Calculated properties

At the r2SCAN+rVV10 level, the band of the Si-O stretch of O bonded to Hf and Si (mixed with the Hf-O stretch of O bonded to Hf and Si; one mode per cell) at the reacting site after the step O-H* + HfCl4 → O-HfCl3* + HCl on (2×1)-reconstructed Si(100) surface with each dimer capped by one OH and one H and all OH on the same side of the row (1.2 nm² cell) (remark: not checked against measurements; this method's intensities are noisy on Si and Ge, and weak ones by twofold or more; the product may have lower forms) shows an I<sub>IR</sub> per cell (E ⊥ surface) of 250 km/mol.
According to rev-vdW-DF2, Al(CH<sub>3</sub>)<sub>3</sub>F/IrAl(110) with mixed Al/Ir termination (remark: this method missed its lab check) has an energy of formation from Al(s), CH<sub>4</sub>(g), HF(g) and H<sub>2</sub>(g) of -1.22 eV.
At the rev-vdW-DF2 level, the reaction C2H5* → C2H4* + H* on Al-terminated θ-CuAl2(001) precovered with 4.1 C2H5 per nm² (1.46 nm² cell) (remark: this method missed its lab check on clean surfaces' barriers; the surface itself rearranges) shows an intrinsic activation energy of the surface step, from the adsorbed reactant of 1.35 eV, a reverse activation barrier from the separately adsorbed products of 1.16 eV and a ΔE<sub>TS</sub> relative to the clean surface (gas-phase reference for both) of 0.15 eV.
According to HSE06 on r2SCAN geometries, an O atom (neighbours Zn at 1.94 Å (which has 4 O), Zn at 1.97 Å (5 O), Zn at 2.02 Å (4 O), In at 2.13 Å (4 O); 3.2 Å from the defect) at an O vacancy (charge +1; the missing O was bonded to 1 In, 1 Ga and 1 Zn; nearest metals In at 2.1 Å, Ga at 2.2 Å, Zn at 2.4 Å, Zn at 3.2 Å and Ga at 3.2 Å) in amorphous In-Ga-Zn-O (In:Ga:Zn = 1:3:6) (remark: a learned potential made the glass; it may ionize in a larger cell; this form is never the stable one in HSE06) has a s-like net spin within the atom's PAW radius of 0.006 electrons and a p-orbital spin population in the atom's PAW sphere of 0.035 electrons.